Simulation summary

Q: What does r²SCAN ΔSCF on r²SCAN+rVV10 geometries give for a surface Ti atom (bonded to 5 N, and to O of the adsorbate; 0.1 Å below the adsorbate-free surface's top heavy atom) beside intact adsorbed EtCOOH on bare TiN(100) (coverage 0.86 per nm²) (remark: its lab check passed, but had no case like this; its calibration, in a metal, may not carry over; at best metastable, as a reacted form is lower)?
A: The binding energy E$_{b}$ of the titanium 2p3/2 level with respect to the Fermi energy after calibration to one experimental line is 454.92 eV.

Q: What does r²SCAN ΔSCF on r²SCAN+rVV10 geometries give for a surface Ti atom (bonded to 6 Si, and to O of the adsorbate; 0.2 Å below the adsorbate-free surface's top heavy atom) beside reacted O2 (split into 2 × O (on Si and Ti)) on bare C54-TiSi2(001) (coverage 0.64 per nm²) (remark: its lab check passed, but had no case like this; the thin slab distorts; the surface is metastable, as it has a lower form; its calibration, in a metal, may not carry over; other products may be lower)?
A: The binding energy E$_{b}$ of the titanium 2p3/2 level with respect to the Fermi energy after calibration to one experimental line is 453.55 eV.